Computed values

According to PBEsol on HSE06 geometries, Ti on Hf's site next to Zr on Hf's site in monoclinic HfO2 (space group P21/c) (charge -2, spin 1, about C1 symmetry, nucleus: O with 3 Hf at 2.09 to 2.21 Å and 1 Ti at 2.26 Å, 2.26 Å from the atom with the most spin) has an a_iso(¹⁷O) of 1.55 MHz, an A_dip(¹⁷O) (A∥ = A_iso + 2A_dip) of -1.50 MHz, a CQ(¹⁷O) of 0.49 MHz and a spin density integrated over the atom's Voronoi cell of 0.040 electrons.
According to DD-PBE0 on HSE06 geometries, substitutional calcium on the aluminum site next to substitutional zirconium on the aluminum site in corundum (alumina) (charge -1, spin 1/2, about C3 symmetry, nucleus: O with 2 Al at 1.81 to 1.82 Å, 1 Zr at 2.14 Å and 1 Ca at 2.29 Å, 2.14 Å from the atom with the most spin, mean of 3 alike) has an a_iso(¹⁷O) of -1.38 MHz, an A_dip(¹⁷O) (A∥ = A_iso + 2A_dip) of -2.99 MHz, a CQ(¹⁷O) of -3.53 MHz and a spin density integrated over the atom's Voronoi cell of 0.033 electrons.